Simulation summary

| crystal | case | functional | remark | result |
|---|---|---|---|---|
| amorphous oxide with a metal composition of In:Ga:Zn = 2:1:2 | Ga atom (bonded to 5 O at 1.86 to 2.09 Å), defect-free quenched configuration #1 | LAK on r2SCAN geometries | such values missed their lab check; a learned potential made the glass | ⁷¹Ga quadrupole coupling C_Q (eQV_zz/h) 26.6 MHz |
| dissociation of an isolated GaBr2 molecule into GaBr and Br⁻ upon capture of a free electron | - | r2SCAN-D4//ωB97X-D3(BJ) | not checked against measurements | thermochemical threshold at 0 K -1.53 eV |